1. MnIr2Sn [Fm-3m]: DFT-HSE06 calculated energy gap 0.00 eV
2. Sr6AsP2At3 [C2/m], C2/m order with 67% unlike pairs: DFT-r2SCAN calculated energy gap 1.98 eV
3. Sn3Si5C6Ge2 [P3m1], -0.8% biaxial strain in the (0001) plane: TM calculated energy gap 0.00 eV
4. KIn2GaI4 [P2/m]: DFT-r2SCAN calculated energy gap 1.93 eV
5. AuAgPd2In2 [P3m1]: TM calculated energy gap 0.00 eV
6. ThCr2Si2-type ScCo2Si2: MS0 calculated energy gap 0.00 eV
7. LuTiNO2 [Imma]: vdW-DF-C09 calculated energy gap 0.29 eV
8. Y8C2BiAs3 [Amm2], on the lattice of Y8C2BiSb3: DFT-HSE06 calculated energy gap 0.00 eV